monoclinic ordered AlAs0.6Sb0.4 (Cm, monoclinic) was studied in PBEsol, where its mean distance from Al to its 4 nearest neighbours equals 2.543 Å.

Within PBEsol, monoclinic InAl2B3N6 (Cm, monoclinic) is found to have a mean distance from Al to its 4 nearest neighbours of 1.887 Å and a mean distance from B to its 4 nearest neighbours of 1.658 Å.

monoclinic AlIn4GaN6 (Cm, monoclinic) was studied in PBEsol, where its mean distance from Al to its 4 nearest neighbours equals 1.900 Å and its mean distance from In to its 4 nearest neighbours equals 2.160 Å.

Within PBE, monoclinic ordered Al0.75Ga0.25N (Cm, monoclinic) is found to have a mean distance from Al to its 4 nearest neighbours of 1.910 Å.

monoclinic InGaSc3AlN6 (Cm, monoclinic) was studied in PBEsol, where its mean distance from Al to its 4 nearest neighbours equals 1.945 Å and its mean distance from Sc to its 4 nearest neighbours equals 2.084 Å.

Within PBE, monoclinic ordered Al0.5Ga1.5O3 (Cm, monoclinic) is found to have a mean distance from Al to its 4 nearest neighbours of 1.916 Å and a mean distance from Ga to its 4 nearest neighbours of 1.905 Å.

Within r2SCAN, monoclinic ordered In0.625Al0.375Te (C2, monoclinic) is found to have a mean distance from Al to its 4 nearest neighbours of 2.776 Å.

Within PBEsol, Pb2Al3GaO8 (P1) is found to have a mean distance from Al to its 4 nearest neighbours of 1.767 Å.

triclinic AlIn3Ga2As6 (P1, triclinic) was studied in PBEsol, where its mean distance from Al to its 4 nearest neighbours equals 2.481 Å.

triclinic AlGa5P2As4 (P1, triclinic) was studied in PBEsol, where its mean distance from Al to its 4 nearest neighbours equals 2.427 Å.

monoclinic ordered AlP0.375As0.25Sb0.375 (Pm, monoclinic) was studied in r2SCAN, where its mean distance from Al to its 4 nearest neighbours equals 2.510 Å.

Hg2AlIn3Te8 (C2) was studied in PBEsol, where its mean distance from Al to its 4 nearest neighbours equals 2.647 Å and its mean distance from In to its 4 nearest neighbours equals 2.801 Å.